Simulation summary

compound & space group & case & theory & remark & ⁹¹Zr anisotropic hyperfine coupling constant b (A∥ = a + 2b) [MHz] \\
\hline
monoclinic zirconia & P2$_{1}$/c & Ge–vacancy complex (Ge$_{\mathrm{Zr}}$–V$_{\mathrm{O}}$), charge +1, spin 1/2, on the O site with 3 Zr at a mean 2.09 Å, about C1 symmetry, nucleus: Zr with 7 O at 2.06 to 2.28 Å, 3.72 Å from the atom with the most spin & r²SCAN on HSE06 geometries & this charge is never the stable one; the isotropic part lacks core polarization; in a test radical the isotropic part was over 25% off the all-electron value & -0.71 \\